1. pyroxene CaZnGe2O6, Li atom occupying a Ca lattice site, optimal growth conditions for forming the defect: r2SCAN with HSE06 band edges (remark: further charges may be stable) defect formation energy at the valence band maximum (q = 0) 2.22 eV, defect formation energy at the valence band maximum (q = -1) 3.21 eV